Computed values

formula & theory & remark & cell length a [angstrom] & observed \\
\hline
CsCl-type BePd & GGA-PBEsol & the lattice has imaginary phonons at 295 K in one or more functionals & 2.7977 & a = 2.819 Å (cubic) \\